Computed values

Task: estimate the PBEsol result for SrRhSi [P4/nmm, #129] (on the lattice of SrCoSi) (remark: without LO-TO splitting).
Answer: highest Γ-point phonon frequency 391 1/cm

Q: What does r2SCAN+rVV10 give for SnTeH2 [R-3m] (remark: without LO-TO splitting)?
A: The highest Γ-point phonon frequency is 1119 1/cm.

Task: estimate the HSE06 result for TiIrPtNi [Pmmm, #47] (remark: without LO-TO splitting).
Answer: highest Γ-point phonon frequency 243 1/cm

Task: estimate the PBEsol result for YIn2Al [P4/mmm, #123] (remark: without LO-TO splitting).
Answer: highest Γ-point phonon frequency 227 1/cm

Task: estimate the MACE-MPA-0 (machine-learned potential) result for CuAu2Zn [P4/mmm, #123] (remark: without LO-TO splitting).
Answer: highest Γ-point phonon frequency 166 1/cm

Task: estimate the rVV10 result for ZrSnPtS6 [Cm, #8] (on the lattice of ZrSnPtSe6) (remark: without LO-TO splitting).
Answer: highest Γ-point phonon frequency 307 1/cm

Task: estimate the PBEsol result for AlBAs2 [P-4m2] (-3% biaxial strain in the (100) plane) (remark: without LO-TO splitting).
Answer: highest Γ-point phonon frequency 636 1/cm

Q: What does PBEsol give for YSc3In2N6 [P3m1, #156] (+4.5% biaxial strain in the (10-10) plane, other dimensions held) (remark: without LO-TO splitting)?
A: The highest Γ-point phonon frequency is 557 1/cm.

Task: estimate the PBEsol result for ordered Ba0.5Sr0.5AlGaO4 [P-3, #147] (+1% biaxial strain in the (0001) plane) (remark: without LO-TO splitting).
Answer: highest Γ-point phonon frequency 895 1/cm

Task: estimate the PBEsol result for hcp Ag [P63/mmc] (+2.25% shear strain between [11-20] and [0001]) (remark: without LO-TO splitting).
Answer: highest Γ-point phonon frequency 173 1/cm

Q: What does r2SCAN give for WNi4Al3 [I4/mmm] (remark: without LO-TO splitting)?
A: The highest Γ-point phonon frequency is 375 1/cm.

Task: estimate the PBEsol result for Ag2CdGeS2Te2 [Fmm2, #42] (remark: without LO-TO splitting).
Answer: highest Γ-point phonon frequency 313 1/cm